crystal	space group	case	method	remark	result
Hf5RuRh4	-	thin film exposing the (110) face, film thickness ~9 Å	GGA-PBEsol	-	D(E) averaged from about 0.2 eV below to about 0.2 eV above EF 0.589 states/eV per atom
ordered Cu2GeSe0.5S2.5	P1, no. 1	-	TM	doubtful: the gap is so narrow that the bands may be inverted	effective mass of electrons 0.08 mₑ
SrRuSi3	I4mm, no. 107	Al atom occupying a Si lattice site (4-fold site), substitution level 1/27	r²SCAN	-	ΔE_sub 0.11 eV
TiWSi	Pnma, no. 62	Mg atom occupying a Ti lattice site, substitution level 1/8	r²SCAN	-	D(E) averaged from about 0.4 eV below to about 0.4 eV above EF 0.378 states/eV per atom
CsCrI3	Pbcn, no. 60	Cl atom occupying an I lattice site (site 1 of 2), substitution level 1/24	HSE	-	calculated HOMO-LUMO gap 1.384 eV; total spin magnetic moment of the cell 32 μB; largest atomic spin magnetic moment 3.815 μB
Sn3P2Se6	P-3, no. 147	-	GGA-PBEsol	-	V/N 26.4 Å³/atom
CoCu2Al4	C2/m, no. 12	(110) surface, film thickness 7.9 Å	r²SCAN	-	specific surface energy 1.25 J/m^2
MgCu2GeTe4	I-42m, no. 121	Cd atom occupying a Cu lattice site, substitution level 1/8	HSE	doubtful	calculated widest gap in the density of states around EF 0.817 eV